DFT results

DFT-HSE06 predicts that Al4PAsSb2 in Amm2 (at 1 GPa) has a theoretical band gap Eg of 1.29 eV. DFT-HSE06 gives ZnGaNO in Pca21, no. 29 (-1.5% axial strain in the [100] direction) a theoretical band gap Eg of 2.66 eV. DFT-HSE06 predicts that CsSrBiBr6 in P-31c, no. 163 has a theoretical band gap Eg of 4.67 eV. r2SCAN+rVV10 gives MoTaS4 in P-6m2, no. 187 (-1% axial strain in the [0001] direction) a theoretical band gap Eg of 0.00 eV. DFT-HSE06 gives Ba2FePtO6 in Fm-3m, no. 225 (+1.6% isotropic strain within the (110) plane) a theoretical band gap Eg of 0.00 eV. RS-DDH gives C12H12N2Te2 in P-1, no. 2 (pressure: 1 GPa) a theoretical band gap Eg of 2.88 eV. DFT-r2SCAN gives Sr2Ge3Se8 in C2/m, no. 12 (remark: doubtful: the gap is so narrow that the bands may be crossed or inverted) a theoretical band gap Eg of 0.11 eV. BEEF-vdW gives Ca5Mg in C2/m, no. 12 a theoretical band gap Eg of 0.00 eV. HISS gives Eu2H3Cl in P-3m1, no. 164 (+0.8% isotropic strain within the (0001) plane) a theoretical band gap Eg of 1.87 eV. DFT (LDA) predicts that BaFeO2H in P4/mmm, no. 123 (up-up-down magnetic order) has a theoretical band gap Eg of 0.00 eV. DFT-HSE06 gives In8O8Te3S in P4/mmm, no. 123 (constrained to the Bi8O8Te3S lattice) a theoretical band gap Eg of 0.00 eV. DFT-HSE06 gives ZrTiPd2 in P4/mmm, no. 123 (-0.5% isotropic strain within the (001) plane) a theoretical band gap Eg of 0.00 eV. DFT-HSE06 predicts that La12Pb3Al in P4/mmm, no. 123 has a theoretical band gap Eg of 0.00 eV. r2SCANh gives Cs4MgCdSn2 in C2/m (C2/m order with 100% unlike pairs) a theoretical band gap Eg of 0.84 eV. DFT-HSE06 gives SnTe in I4/mmm a theoretical band gap Eg of 0.00 eV. Experimentally, SnTe (NaCl type, Fm-3m) has a band gap of 0.18 eV (300 K). DFT-PBEsol predicts that Ba2Nb5O9 in P4/mmm, no. 123 ((001) plane strained biaxially by +3%, remaining dimensions unchanged) has a theoretical band gap Eg of 0.00 eV. PBEsol+D3(BJ) gives SiGeSb2Se6 in R3, no. 146 a theoretical band gap Eg of 0.40 eV. HSE06+D3(BJ) predicts that zirconium ditelluride in P63mc, no. 186 (+3.6% axial strain in the [11-20] direction) has a theoretical band gap Eg of 0.00 eV. DFT-PBEsol gives CaBiSeS in R3m, no. 160 a theoretical band gap Eg of 0.00 eV. PBEsol+DMFT gives ScRu2Co in P4/mmm, no. 123 a theoretical band gap Eg of 0.00 eV. HISS predicts that Nb3Ru5Ni4 in Pmmm (-1% biaxial strain in the (100) plane) has a theoretical band gap Eg of 0.00 eV. DFT-PBEsol gives VNi4Si5 in P3m1 a theoretical band gap Eg of 0.00 eV. DFT-r2SCAN gives Lu3IrO6 in R-3, no. 148 a theoretical band gap Eg of 2.52 eV. DFT-PBEsol predicts that CuAgCdGeSe2Te2 in P1 (+1% uniaxial strain along [010]) has a theoretical band gap Eg of 0.00 eV.